Computed values

| crystal | space group | system | functional | remark | isotropic hyperfine coupling constant of ⁶⁷Zn [MHz] | axial hyperfine parameter b(⁶⁷Zn) (where A∥ = a + 2b) [MHz] |
|---|---|---|---|---|---|---|
| wurtzite ZnO | P63mc | Cu on Zn's site next to N on O's site, charge 0, spin 1, about C1 symmetry, nucleus: Zn with 3 O at 1.96 Å and 1 N at 2.06 Å, 3.16 Å from the atom with the most spin | HSE06 | the isotropic part lacks core polarization | 3.96 | 4.25 |